First-principles data

transition-state theory on HSE06-D3(BJ)//r2SCAN+rVV10 gives the reaction O-H* + GaMe3 → O-GaMe2* + CH4 (GaMe3 = trimethylgallium) at a full inhibitor layer of aniline (bound by aniline + OH* → C6H6N* + H2O; 4.2 per nm²), less one molecule per cell, on amorphous HfO2 with 6.7×10¹⁴ OH/cm² (A = 1.19 nm², P = 10 Pa) (remark: not checked against measurements; one patch of a glass that a learned potential made; with estimated vibrations) a log10 of the net turnover frequency in s⁻¹ at 150 °C, neglecting competing reactions of -1.1, a log10 of the net turnover frequency in s⁻¹ at 250 °C, neglecting competing reactions of -1.5 and a log10 of the net turnover frequency in s⁻¹ at 350 °C, neglecting competing reactions of -1.8.
transition-state theory on HSE06-D3(BJ)//r2SCAN+rVV10 gives the reaction C8H11O3Si* + H* → C8H12O3Si at a full inhibitor layer of trimethoxy(phenyl)silane (bound by SiPh(OMe)3 + H* → SiC8H11O2* + CH4O; 1.8 per nm²) on amorphous Al2O3 with 7.2×10¹⁴ OH/cm² (A = 1.11 nm² per cell) (remark: r2SCAN+rVV10 missed its lab check on layers' densities and losses; one patch of a glass that a learned potential made; the slab has a lower form) a log10 of the net turnover frequency in s⁻¹ at 150 °C, neglecting competing reactions of -4.2, a log10 of the net turnover frequency in s⁻¹ at 250 °C, neglecting competing reactions of 0.6, a log10 of the net turnover frequency in s⁻¹ at 350 °C, neglecting competing reactions of 3.8 and a log10 of the net turnover frequency in s⁻¹ at 450 °C, neglecting competing reactions of 6.1.